First-principles data

HSE06 on r²SCAN+rVV10 geometries gives P21/c Hf₀.₅Zr₀.₅O₂ with 3.12% of the cations replaced by Ba, charge-balanced by O vacancies at 1.56% site concentration (in-plane cell vectors of the polar phase's (111) plane scaled by +3% biaxial strain, own orientation of lowest energy, one special quasi-random Zr₁₆Hf₁₅BaO₆₃ cell) (remark: not checked against measurements) a total energy relative to the ferroelectric orthorhombic (Pca2_1) film of -40.4 meV per formula unit. HISS gives interstitial H in amorphous In-Ga-Zn oxide (In:Ga:Zn = 3:2:1) (174-atom sample no. 1) (remark: a learned potential made the glass; the activation energy is too high, to judge by measurements) a long-range Em from the lowest-energy site in the +1 charge state of 1.41 eV.